## Ag3BiCd2O6 (C2/m)
DFT (r2SCAN) results
percentage lattice strain Δa/a at 1% volume dilatation: 0.43
per cent change in b-axis length for a unit-cell volume change of 1 per cent: 0.46
percentage change in lattice constant c for a volume change of 1%: 0.07

## LuAlO3 perovskite
DFT (r2SCAN) results
percentage lattice strain Δa/a at 1% volume dilatation: 0.34
per cent change in b-axis length for a unit-cell volume change of 1 per cent: 0.35
percentage change in lattice constant c for a volume change of 1%: 0.31